First-principles data

With GGA-PBEsol, we obtain for Ag2Ba2CS(11-20) surface (P-6m2) (slab thickness = 6.4 Å) a surface energy γ of 0.59 J/m^2. Calculations on Al2S3 (R-3c) with HSEsol yield a computed band gap E_g of 3.32 eV. Experiment gives Al2S3 (α, P61) a band gap of 4.1 eV (300 K). With DFT-LDA, we obtain for a neutral Nb vacancy (next to 6 P) in NbPBr (P-6m2) (under -0.75% of biaxial strain in the (0001) plane, 24-atom cell) a near-Fermi-level density of states (DOS, window half-width ≈ 0.4 eV) of 0.548 states/eV per atom. With PBE+D3(BJ), we obtain for HfPbNP (R3m) a near-Fermi-level density of states (DOS, window half-width ≈ 0.2 eV) of 0.296 states/eV per atom and a Fermi-surface average of v_F of 4.251 10⁵ m/s. With r2SCAN meta-GGA, we obtain for Fe2SrAs2(101) surface (I4/mmm) (slab thickness = 3.8 Å) (remark: doubtful) an E_vac − E_F of 4.48 eV. Calculations on a free-standing 2D crystal of GeBi2Te4 (R-3m) (1 monolayer) with DFT-LDA yield a valence band maximum below the vacuum level of 5.40 eV. Calculations on Ti3N2(0001) surface (R-3c) (slab thickness = 4.8 Å) with r2SCAN meta-GGA yield a surface energy γ of 2.99 J/m^2. Calculations on Y2Al3SnSi (Cm) with GGA-PBEsol yield a bulk modulus B of 81 GPa. Calculations on wurtzite AlN(10-10) surface (slab thickness = 8.1 Å) with HSEsol yield a conduction band minimum below the vacuum level of 2.84 eV. In experiments on AlN (P63mc), the electron affinity is 1.9 eV. With GGA-PBEsol, we obtain for rutile TiO2(100) surface (slab thickness = 11.5 Å) a conduction band minimum below the vacuum level of 5.59 eV. In experiments on TiO2 (rutile, P42/mnm), the electron affinity is 3.9 eV (approximate). Calculations on neutral V_O (3-fold site) in Ti4LiKO8 (F-43m) (28-site supercell) with GGA-PBE yield an average nearest-neighbor outward relaxation at the defect site of 0.243 Å and a max. displacement of host atoms of 0.571 Å. Calculations on TiZrHfN3 (Imm2) with SevenNet-0 (machine-learned potential) yield a G_H of 107.7 GPa, a Hill-averaged Young's modulus of 287.0 GPa, a ν_H of 0.332, a polycrystalline longitudinal elastic wave velocity v_l of 6.975 km/s, a polycrystalline shear wave velocity of 3.497 km/s and a Debye temperature from elastic wave velocities of 520.4 K. With GGA-PBEsol, we obtain for Zn4ScNaN4(100) surface (P2/m) (slab thickness = 11.5 Å) an avg. NN distance r_NN of 2.043 Å, a distance between the top and bottom atomic planes of the slab of 10.10 Å and a separation of the closest pair of atoms of 1.940 Å. Calculations on a free-standing 2D crystal of Janus SnSSe (P3m1) (4 layers thick) with PBE+D3(BJ) (remark: doubtful) yield a conduction band minimum below the vacuum level of 5.92 eV. Calculations on BiF5 (I4/m) with HSE06@PBE yield a computed HOMO-LUMO gap of 3.981 eV. Calculations on neutral V_Ga in A15 GaMo3 (32-site supercell) with GGA-PBEsol yield a near-Fermi-level density of states (DOS, window half-width ≈ 0.4 eV) of 0.470 states/eV per atom. Calculations on a neutral O vacancy (site 2 of 4) in HfZrO4 (Pc) (24-atom cell, from the pure elements) with GGA-PBE yield a ΔE_f of 6.30 eV. Calculations on B_N in NbTaCN (P3m1) (1/9 substitution) with GGA-PBEsol yield a near-Fermi-level density of states (DOS, window half-width ≈ 0.4 eV) of 0.557 states/eV per atom. Calculations on Hg2Y2Cs2SeS5 (Amm2) with r2SCAN meta-GGA yield a crystal density of 5.053 g/cm³, an avg. NN distance r_NN of 2.743 Å, a cell parameter a of 10.85 Å, a b-axis length of 4.156 Å, a cell parameter along the c axis of 15.81 Å and a Se–neighbour distance averaged over the 3 closest atoms of 2.793 Å. Calculations on neutral V_Ge (site 5 of 11) in PbGe11 (P3m1) (48-site supercell) with GGA-PBEsol yield a near-Fermi-level density of states (DOS, window half-width ≈ 0.4 eV) of 0.175 states/eV per atom. With GGA-PBE, we obtain for ZnMnTe2(10-10) surface (P-3m1) (slab thickness = 10.7 Å) an avg. NN distance r_NN of 2.837 Å, a distance between the top and bottom atomic planes of the slab of 9.705 Å and a separation of the closest pair of atoms of 2.813 Å. Calculations on GaInPAs (R3m) with GGA-PBE yield a cell parameter a of 4.137 Å and a cell parameter along the c axis of 40.68 Å. Calculations on Ga3InSe2S2 (Pm) with GGA-PBE yield a computed direct band gap of 0.972 eV. With DFT-LDA, we obtain for InY3N4 (R-3m) a computed largest energy gap near the Fermi level of 0.851 eV and a computed HOMO-LUMO gap of 0.851 eV.